DFT results

We ran PBE0@PBE on CaMgF4 (P4/mmm) (+2% biaxial strain in the (100) plane, other dimensions held) and found that its calculated band gap Eg is 8.88 eV.
When Cd3ZnS2Se2 (Pm) (-1.2% biaxial strain in the (001) plane) is calculated with HSE06@PBE, the calculated band gap Eg is 1.78 eV.